GaAs [F-43m], Ge on Ga's site at the As core of the 90° Shockley partial, Burgers vector 1/6⟨112⟩, line along ⟨110⟩, glide plane (111), core structure: glide set, with the double-period reconstruction, one defect per 16.0 Å of line by dielectric-dependent r2SCAN hybrid on r2SCAN geometries (remark: the same calculation in r2SCAN missed its lab check in Si; includes the potential of a charged line, which depends on the cell) => defect–dislocation interaction energy at E_F = E_g/2 above the VBM, attraction counted as positive, charge -1 at the core and +1 in bulk 0.17 eV
GaP [F-43m], Ni interstitial at the P core of the perfect 60° dislocation, Burgers vector 1/2⟨110⟩, line along ⟨110⟩, glide plane (111), core structure: glide set, with a 5/7 ring and a single period, one defect per 15.4 Å of line by dielectric-dependent r2SCAN hybrid on r2SCAN geometries (remark: the same calculation in r2SCAN missed its lab check in Si) => binding energy to the dislocation in charge state 0 (positive = attractive) 1.39 eV
SiC [P6_3mc], Si-site Mg at the C core of the vacancy-type Frank partial dislocation, 4H polytype, Burgers vector 1/4[0001], line along ⟨11-20⟩, fault plane (0001), lowest core structure found, one defect per 12.3 Å of line by HSE06 on r2SCAN geometries (remark: the same calculation in r2SCAN missed its lab check in Si; the clean core has a lower form, which was corrected for; the core shifts or is rebuilt, so it depends on the defects' spacing) => defect–dislocation interaction energy at E_F = E_g/2 above the VBM, attraction counted as positive, charge -1 at the core and -2 in bulk 2.47 eV, binding energy to the dislocation in charge state +1 (positive = attractive) 4.74 eV, binding energy to the dislocation in charge state 0 (positive = attractive) 3.77 eV, binding energy to the dislocation in charge state -1 (positive = attractive) 2.89 eV, binding energy to the dislocation in charge state -2 (positive = attractive) 1.90 eV
AlN [P63mc], Se on N's site at the threading screw (c-type) dislocation, Burgers vector [0001], line along [0001], lowest core structure found, one defect per 10.0 Å of line by DFT-r2SCAN (remark: this method missed its lab check in Si) => defect–dislocation binding energy at E_F = E_V + 1.18 eV, positive for attraction 4.15 eV, defect–dislocation binding energy at E_F = E_V + 3.33 eV, positive for attraction 4.19 eV
InP [F-43m], nickel on the indium sublattice at the P-core 90° Shockley partial dislocation, Burgers vector 1/6⟨112⟩, line along ⟨110⟩, glide plane (111), core structure: glide set, with the double-period reconstruction, one defect per 16.7 Å of line by DFT-r2SCAN (remark: this method missed its lab check in Si; includes the potential of a charged line, which depends on the cell) => defect–dislocation binding energy at E_F = E_V + 0.49 eV, positive for attraction 0.73 eV, defect–dislocation binding energy at E_F = E_V + 1.03 eV, positive for attraction 0.94 eV
Ge [Fd-3m], gold replacing germanium at the Shockley partial of 30° character, Burgers vector 1/6⟨112⟩, line along ⟨110⟩, glide plane (111), core structure: glide set, with its core atoms paired along the line, one defect per 16.1 Å of line by dielectric-dependent r2SCAN hybrid on r2SCAN geometries (remark: the same calculation in r2SCAN missed its lab check in Si; an electronic state is unsure) => binding energy to the dislocation in charge state -1 (positive = attractive) 1.38 eV
AlAs [F-43m], interstitial Cu at the As core of the 30° Shockley partial, Burgers vector 1/6⟨112⟩, line along ⟨110⟩, glide plane (111), core structure: glide set, with its core atoms paired along the line, one defect per 16.1 Å of line by DFT-r2SCAN (remark: this method missed its lab check in Si; includes the potential of a charged line, which depends on the cell) => defect–dislocation binding energy at E_F = E_V + 0.69 eV, positive for attraction 0.91 eV, defect–dislocation binding energy at E_F = E_V + 1.05 eV, positive for attraction 1.63 eV
Si [Fd-3m], cadmium replacing silicon at the Shockley partial of 90° character, Burgers vector 1/6⟨112⟩, line along ⟨110⟩, glide plane (111), core structure: glide set, with the double-period reconstruction, one defect per 15.4 Å of line by DFT-r2SCAN (remark: this method missed its lab check) => defect–dislocation interaction energy at E_F = E_g/2 above the VBM, attraction counted as positive, charge 0 at the core and -1 in bulk 1.06 eV, binding energy to the dislocation in charge state 0 (positive = attractive) 1.15 eV, binding energy to the dislocation in charge state -1 (positive = attractive) 0.94 eV, binding energy to the dislocation in charge state -2 (positive = attractive) 0.94 eV
Pt [Fm-3m], Si on Pt's site at the 1/2⟨110⟩ 60° dislocation, Burgers vector 1/2⟨110⟩, line along ⟨110⟩, glide plane (111), one defect per 8.3 Å of line by DFT-PBEsol (remark: the same calculation in r2SCAN missed its lab check in other metals) => defect–dislocation interaction energy, with attraction counted as positive 0.79 eV
GaN [P6_3mc], Y_Ga at an a-type edge threading dislocation, Burgers vector 1/3⟨11-20⟩, line along [0001], glide plane (1-100), core structure: 8 ring, one defect per 10.4 Å of line by dielectric-dependent r2SCAN hybrid on r2SCAN geometries (remark: the same calculation in r2SCAN missed its lab check in Si; the clean core has a lower form, which was corrected for; the core shifts or is rebuilt, so it depends on the defects' spacing) => binding energy to the dislocation in charge state 0 (positive = attractive) 3.04 eV
Au [Fm-3m], Au-site Co impurity at the 60° dislocation (b = 1/2⟨110⟩), Burgers vector 1/2⟨110⟩, line along ⟨110⟩, glide plane (111), one defect per 8.7 Å of line by RPBE on PBEsol geometries (remark: the same calculation in r2SCAN missed its lab check in other metals) => defect–dislocation interaction energy, with attraction counted as positive 0.07 eV
Ta [Im-3m], Ga on Ta's site at the 1/2⟨111⟩ 71° mixed dislocation, Burgers vector 1/2⟨111⟩, line along ⟨111⟩, glide plane (110), one defect per 8.5 Å of line by r2SCAN on PBEsol geometries (remark: this method missed its lab check) => defect–dislocation interaction energy, with attraction counted as positive 0.75 eV